{"formula": "InAlSb2", "sg": "P-4m2", "case": "-0.75% biaxial strain in the (001) plane", "xc": "PBEsol", "strain energy [meV/atom]": 0.983, "average of the two in-plane principal stresses (tension taken as positive) [GPa]": -0.537}
{"formula": "ordered Ge₀.₇₅Si₀.₂₅", "sg": "R3m, #160", "case": "ε_biax = -1.2% in the (112̄0) plane", "xc": "PBEsol", "strain energy [meV/atom]": 3.538, "average of the two in-plane principal stresses (tension taken as positive) [GPa]": -2.131}
{"formula": "L10 PtZn", "sg": "P4/mmm, #123", "case": "ε_biax = -2.4% in the (001) plane", "xc": "PBE", "remark": "doubtful", "strain energy [meV/atom]": 9.058, "average of the two in-plane principal stresses (tension taken as positive) [GPa]": -4.856}
{"formula": "ordered Hf₀.₂₅Zr₀.₇₅O₂", "sg": "P4̄m2, #115", "case": "-2% axial strain in the [110] direction", "xc": "PET-MAD-S 1.6 (machine-learned potential)", "strain energy [meV/atom]": 6.006, "stress along the uniaxial loading direction (positive for tension) [GPa]": -8.572}
{"formula": "Cs₂MnS₂", "sg": "Ibam, #72", "case": "+2% [001] uniaxial strain, lateral dimensions fixed", "xc": "PET-OMat-S+D3(BJ) (machine-learned potential)", "strain energy [meV/atom]": 1.823, "stress along the uniaxial loading direction (positive for tension) [GPa]": 0.880}
{"formula": "Ta₂Nb₂AsP₃", "sg": "Cm, #8", "case": "ε_biax = +1.2% in the (010) plane", "xc": "PBEsol", "strain energy [meV/atom]": 4.348, "average of the two in-plane principal stresses (tension taken as positive) [GPa]": 3.799}
{"formula": "HfZr4C2N3", "sg": "R-3m", "case": "+2.4% uniaxial strain along [0001]", "xc": "PET-OMat-S (machine-learned potential)", "strain energy [meV/atom]": 7.436, "stress along the uniaxial loading direction (positive for tension) [GPa]": 8.005}
{"formula": "rhombohedral Bi₂Se₃", "sg": "R3̄m, #166", "case": "ε_biax = +3% in the (0001) plane", "xc": "GFN1-xTB (tight binding)", "strain energy [meV/atom]": 10.37, "average of the two in-plane principal stresses (tension taken as positive) [GPa]": 2.140}
{"formula": "ordered Ge₀.₅₆₂₅Si₀.₄₃₇₅", "sg": "Pm, #6", "case": "ε_biax = +2.4% in the (100) plane", "xc": "GFN1-xTB (tight binding)", "strain energy [meV/atom]": 11.72, "average of the two in-plane principal stresses (tension taken as positive) [GPa]": 3.248}
{"formula": "MoSe2", "case": "sheet, +3% biaxial strain in its plane", "xc": "r2SCAN", "strain energy [meV/atom]": 24.19, "avg. in-plane σ2D (tension > 0) [N/m]": 3.764}
{"formula": "MoTe₂", "case": "2D sheet, uniaxial strain of -0.8% in the sheet plane, transverse to the shortest primitive vector", "xc": "CHGNet 0.3.0+D3(BJ) (machine-learned potential)", "strain energy [meV/atom]": 0.401, "uniaxial stress (tension positive) [N/m]": -0.461}
{"formula": "Fe₄Co", "sg": "R3̄m, #166", "case": "-3.6% (0001) biaxial strain, out-of-plane dimension fixed", "xc": "EAM (force field)", "strain energy [meV/atom]": 32.85, "average of the two in-plane principal stresses (tension taken as positive) [GPa]": -14.23}